Computed values

Task: estimate the r²SCAN+rVV10 result for InB3N2P2 in Pmm2 (+3% equibiaxial strain in (010)).
Answer: distance from N to its farthest first-shell neighbor 1.745 Å and lattice strain perpendicular to the (010) planes -0.650 %

Task: estimate the HSE06+D3 result for C10H6Cl2N2S2 in P-1 (at 3 GPa).
Answer: distance from N to its farthest first-shell neighbor 1.372 Å and relative volume change -15.78 %

Task: estimate the HSE06+D3 result for CH3F2NOS in P-1 (-2% equibiaxial strain in (100)).
Answer: distance from N to its farthest first-shell neighbor 1.455 Å and lattice strain perpendicular to the (100) planes 1.466 %

Q: What does r²SCAN+rVV10 give for C14H24N2NiO15P4 in C2/c (P = 0.5 GPa)?
A: The distance from N to its farthest first-shell neighbor is 1.347 Å and the relative volume change is -2.187 %.

Task: estimate the HSE06 result for Sr5N2Se2 in C2/m (at 8 GPa).
Answer: distance from N to its farthest first-shell neighbor 2.742 Å and relative volume change -12.76 %

Q: What does HSE06+D3 give for thiocarbamide (CH4N2S) in Pmc2_1 (P = 4 GPa)?
A: The distance from N to its farthest first-shell neighbor is 1.017 Å and the relative volume change is -18.81 %.

Task: estimate the r2SCAN result for AgC2N3 in Pnma (-1.2% biaxial strain in the (100) plane).
Answer: distance from N to its farthest first-shell neighbor 1.287 Å and lattice strain perpendicular to the (100) planes 0.756 %

Q: What does r2SCAN give for ordered Ta0.5Nb0.5N in Imm2 (+0.8% equibiaxial strain in (001))?
A: The distance from N to its farthest first-shell neighbor is 2.246 Å and the lattice strain perpendicular to the (001) planes is -0.438 %.